1. three-step thermal RhAl ALD on the Al/Rh-terminated (110) face of RhAl with [RhCl(CO)2]2, Al(CH3)2Cl and H2 pulsed in that order, doses: 10 Pa for 2 s then 100 Pa for 10 s then 100 Pa for 10 s, with 5 s purges: a mean-field microkinetic model on r2SCAN+rVV10//rev-vdW-DF2 (worse than guessing on published processes) (remark: this model missed its lab check; growth from the precursor alone may be false; the model has no sink for the precursor's carbon, so any that stays limits growth; self-limited growth; the cycles swing, perhaps falsely, and their mean is taken) net per-cycle Al growth at 200 °C 9.3 atoms/nm², net per-cycle Rh growth at 200 °C 10 atoms/nm²
2. AB-type thermal ALD process for Al3Ti on Al-terminated Al3Ti(110) (A = Ti(N(CH3)2)4, B = Al(C2H5)3), doses: 10 Pa for 2 s then 100 Pa for 10 s, with 5 s purges: a mean-field microkinetic model on RPBE//rev-vdW-DF2 (worse than guessing on published processes) (remark: this model missed its lab check; the model has no sink for the precursor's carbon, so any that stays limits growth; saturation is unsure, as dense layers rebuild the surface; no growth of Al3Ti; that may be false, as this functional puts deposition too far uphill) net per-cycle Al growth at 200 °C 0.00 atoms/nm², net per-cycle Ti growth at 200 °C 0.00 atoms/nm²